Ta2Be17 (R-3m): calculated and measured properties

### Young's modulus
| source | value | notes |
|---|---|---|
| r2SCAN meta-GGA | 366 GPa | calculated |
| expt. | 310 GPa | 266 K |

### Lattice constant a
| source | value | notes |
|---|---|---|
| r2SCAN meta-GGA | 7.347 Å | calculated |
| expt. | 7.388 Å | Th2Zn17 type |

### Density
| source | value | notes |
|---|---|---|
| r2SCAN meta-GGA | 5.14 g/cm³ | calculated |
| expt. | 5.05 g/cm³ | X-ray density |

### Lattice constant c
| source | value | notes |
|---|---|---|
| r2SCAN meta-GGA | 10.69 Å | calculated |
| expt. | 10.74 Å | Th2Zn17 type |